monoclinic CsSnBiI5Br (space group No. 9) was studied in PET-OMAD-S+D3(BJ) (machine-learned potential) (remark: doubtful: the cell and its end members may not have kept one structure), where its CsSnBiBr6–CsSnBiI6 mixing energy (P-31c endmembers as reference) equals -43.47 meV per atom.